Compound; Symmetry; Theory; Result
triclinic RbMn(CO3)2; P-1; HSE06 hybrid DFT; maximum magnitude of the atomic-sphere moment μ(Mn) 3.39 Bohr magnetons
rhombohedral RbNi(SO3)2; R-3; HSE06 hybrid DFT; maximum magnitude of the atomic-sphere moment μ(Ni) 1.68 Bohr magnetons
CsK2Fe3(P2O7)2Cl; P-1; HSE06 hybrid DFT; maximum magnitude of the atomic-sphere moment μ(Fe) 3.47 Bohr magnetons
triclinic K3Ag2CoF9; P-1; HSE06 hybrid DFT; "maximum magnitude of the atomic-sphere moment μ(Co) 3.17 Bohr magnetons; maximum magnitude of the atomic-sphere moment μ(Ag) 0.30 Bohr magnetons; maximum magnitude of the atomic-sphere moment μ(F) 0.18 Bohr magnetons"
tetragonal FePtO4; I41md; HSE06 hybrid DFT; "maximum magnitude of the atomic-sphere moment μ(Fe) 3.98 Bohr magnetons; maximum magnitude of the atomic-sphere moment μ(Pt) 0.34 Bohr magnetons; maximum magnitude of the atomic-sphere moment μ(O) 0.24 Bohr magnetons"
cubic CsVF3; Pm-3m; HSE06 hybrid DFT; maximum magnitude of the atomic-sphere moment μ(V) 2.33 Bohr magnetons
tetragonal RbSr2Cr2F11; I4/mmm; HSE06 hybrid DFT; maximum magnitude of the atomic-sphere moment μ(Cr) 2.39 Bohr magnetons
CrHfVO6; P42nm; HSE06 hybrid DFT; "maximum magnitude of the atomic-sphere moment μ(Cr) 2.40 Bohr magnetons; maximum magnitude of the atomic-sphere moment μ(V) 0.11 Bohr magnetons"
monoclinic LaTi3O7; P21/m; HSE06 hybrid DFT; maximum magnitude of the atomic-sphere moment μ(Ti) 0.52 Bohr magnetons
trigonal Rb3CeU2O9; P3m1; HSE06 hybrid DFT; maximum magnitude of the atomic-sphere moment μ(U) 0.88 Bohr magnetons
orthorhombic OsCl3F; Pmma; HSE06 hybrid DFT; "maximum magnitude of the atomic-sphere moment μ(Os) 0.91 Bohr magnetons; maximum magnitude of the atomic-sphere moment μ(Cl) 0.17 Bohr magnetons; maximum magnitude of the atomic-sphere moment μ(F) 0.14 Bohr magnetons"
monoclinic BaSc(AsO4)2; C2/m; HSE06 hybrid DFT; maximum magnitude of the atomic-sphere moment μ(O) 0.37 Bohr magnetons
trigonal CeMgInBr6; P-31c; HSE06 hybrid DFT; maximum magnitude of the atomic-sphere moment μ(Ce) 0.99 Bohr magnetons
monoclinic BaIr(PO4)2; C2/m; HSE06 hybrid DFT; maximum magnitude of the atomic-sphere moment μ(Ir) 0.48 Bohr magnetons
Sr6Ir5O15; R32; HSE06 hybrid DFT; maximum magnitude of the atomic-sphere moment μ(Ir) 0.48 Bohr magnetons
LaNiPuO6; P-31c; HSE06 hybrid DFT; "maximum magnitude of the atomic-sphere moment μ(Ni) 1.70 Bohr magnetons; maximum magnitude of the atomic-sphere moment μ(Pu) 1.34 Bohr magnetons; maximum magnitude of the atomic-sphere moment μ(O) 0.14 Bohr magnetons"